## Mg2Cd2HgSeTe4 [Cm], -3% biaxial strain in the (010) plane, other dimensions held
r2SCAN meta-GGA results
lowest optical phonon at the zone centre (negative if imaginary): 18.28 cm⁻¹

## MgPtIn [I4mm]
SevenNet-l3i5 (machine-learned potential) results
lowest optical phonon at the zone centre (negative if imaginary): 109.7 cm⁻¹

## Cu2HgSnS2Te2 [Fmm2]
PET-MAD-S 1.6 (machine-learned potential) results
lowest optical phonon at the zone centre (negative if imaginary): 25.91 cm⁻¹

## Li3Tl2Br5 [C2/m]
r2SCAN meta-GGA results
lowest optical phonon at the zone centre (negative if imaginary): 28.85 cm⁻¹
mean electronic relative permittivity: 3.683
long-wavelength refractive index (mean over directions): 1.919

## GeSnO3 [R-3c]
DFT (PBEsol) results
lowest optical phonon at the zone centre (negative if imaginary): -129.3 cm⁻¹
mean electronic relative permittivity: 6.821
long-wavelength refractive index (mean over directions): 2.612
birefringence (extraordinary less ordinary index): -0.090

## ordered Sn0.8Ge0.2S [R-3m]
MACE-MPA-0 (machine-learned potential) results
lowest optical phonon at the zone centre (negative if imaginary): -57.34 cm⁻¹

## VWRhNi [Pmmm], on the lattice of VWRhPt
r2SCAN meta-GGA results
lowest optical phonon at the zone centre (negative if imaginary): 115.7 cm⁻¹

## LiCo2GaS4 [I-42m]
r2SCAN meta-GGA results
lowest optical phonon at the zone centre (negative if imaginary): 123.3 cm⁻¹